First-principles data

Cd2TeSe in R3m / r2SCAN+rVV10 / nearest-neighbour Cd–Se distance 2.64 Å / nearest-neighbour Cd–Te distance 2.78 Å
Mn2AlC in R3m / r2SCAN / nearest-neighbour Mn–C distance 1.97 Å / nearest-neighbour Mn–Al distance 2.68 Å
Y2Co5Ga4 in Fmmm, No. 69 / r2SCAN / nearest-neighbour Co–Ga distance 2.33 Å / nearest-neighbour Y–Ga distance 3.02 Å
VTe4 in P4/nbm, No. 125 / r2SCAN+rVV10 / shortest Te–Te bond length 2.86 Å / nearest-neighbour V–Te distance 2.88 Å
CsTlPbF6 in P312, No. 149 / r2SCAN / nearest-neighbour Tl–F distance 2.18 Å / nearest-neighbour Pb–F distance 2.45 Å / nearest-neighbour Cs–F distance 3.04 Å
HfFe4Zn8 in I4/mmm / r2SCAN / nearest-neighbour Fe–Zn distance 2.49 Å / nearest-neighbour Hf–Zn distance 2.89 Å
Y8CoGa2 in C2/m, No. 12 / r2SCAN / nearest-neighbour Y–Co distance 2.89 Å / nearest-neighbour Y–Ga distance 2.96 Å
KYGeCl6 in P-31c, No. 163 / r2SCAN+rVV10 / nearest-neighbour Y–Cl distance 2.64 Å / nearest-neighbour Ge–Cl distance 2.66 Å / nearest-neighbour K–Cl distance 3.09 Å
Nb12Al3Sb in Pmmm / r2SCAN / shortest Nb–Nb bond length 2.51 Å / nearest-neighbour Nb–Al distance 2.86 Å / nearest-neighbour Nb–Sb distance 2.94 Å
PbCu2MnCl6 in R-3, No. 148 / r2SCAN+U / nearest-neighbour Cu–Cl distance 2.23 Å / nearest-neighbour Mn–Cl distance 2.55 Å / nearest-neighbour Pb–Cl distance 2.90 Å
C17H17N3O in P21, No. 4 / r2SCAN+rVV10 / nearest-neighbour C–H distance 1.08 Å / shortest N–N bond length 1.30 Å / nearest-neighbour C–N distance 1.36 Å / shortest C–C bond length 1.38 Å / nearest-neighbour C–O distance 1.41 Å
LaEuAl3O7 in P21, No. 4 / r2SCAN / nearest-neighbour Al–O distance 1.73 Å / nearest-neighbour La–O distance 2.45 Å / nearest-neighbour Eu–O distance 2.50 Å
RaMn3(PO4)3 in Imma / r2SCAN+U / nearest-neighbour P–O distance 1.52 Å / nearest-neighbour Mn–O distance 1.99 Å / nearest-neighbour Ra–O distance 2.78 Å
Cs2TaI2Cl4 in I4/mmm, No. 139 / r2SCAN+rVV10 / nearest-neighbour Ta–Cl distance 2.41 Å / nearest-neighbour Ta–I distance 2.81 Å / nearest-neighbour Cs–Cl distance 3.77 Å
Ba6Au5Ge in Cmmm, No. 65 / r2SCAN / nearest-neighbour Ba–Ge distance 3.43 Å / nearest-neighbour Ba–Au distance 3.45 Å
LuPt2Cu3 in R3m, No. 160 / r2SCAN / shortest Cu–Cu bond length 2.45 Å / nearest-neighbour Pt–Cu distance 2.56 Å / nearest-neighbour Lu–Pt distance 2.88 Å